Calculated properties

PET-OMat-S (machine-learned potential) predicts that orthorhombic CaLa2Mg in Pmm2 has an incompressibility of 23 GPa.
HSE06 gives tetragonal AuIr5 in P4/mmm an incompressibility of 323 GPa.